{"compound": "the gas-phase dissociative ionization e⁻ + OEt → MeCHO⁺ + H + 2 e⁻", "system": "parent molecule: ethoxyl radical", "method": "CCSD(T)//ωB97X-D3(BJ)", "remark": "not checked against measurements; a structure keeps a stray imaginary mode", "thermochemical threshold energy at 0 K [eV]": 10.84}
{"compound": "gaseous WOCl4(PMe3)⁺", "system": "doublet, in loosely held pieces, cation of: tetrachlorooxo(trimethylphosphine)tungsten", "method": "ωB97X-D3(BJ)", "Hirshfeld charge on the W atom [e]": 0.70, "Hirshfeld charge on the O atom [e]": -0.21, "least positive Hirshfeld charge on one Cl atom [e]": -0.11, "most positive Hirshfeld charge on one Cl atom [e]": -0.03, "Hirshfeld spin population on the W atom": 0.01, "Hirshfeld spin population on the O atom": 0.00}
{"compound": "aqueous [Ni(C2H4N4)(OH)(H2O)4]⁺", "system": "octahedral, triplet, ligand bound by 1 ring N, protonated at ring N; ligand, in any protonation state: 3-amino-1,2,4-triazole", "method": "B3LYP-D4/C-PCM with no outer waters", "bond length from Ni to the ligand's ring N [Å]": 2.062, "bond length from Ni to hydroxide [Å]": 2.005, "shortest bond length from Ni to water [Å]": 2.134, "longest bond length from Ni to water [Å]": 2.157}
{"compound": "gaseous 4-ClC6H4NH2⁺", "system": "doublet, cation of: 4-chloroaniline", "method": "ωB97X-D3(BJ)", "lowest Hirshfeld spin population on one C atom that bears no H": 0.12, "highest Hirshfeld spin population on one C atom that bears no H": 0.25, "lowest Hirshfeld spin population on one CH group": -0.02, "highest Hirshfeld spin population on one CH group": 0.14, "Hirshfeld spin population on the Cl atom": 0.13}